## Ba₂MgCdZn₂Se₆ (C2/m)
GGA-PBEsol results
bulk modulus K: 32 GPa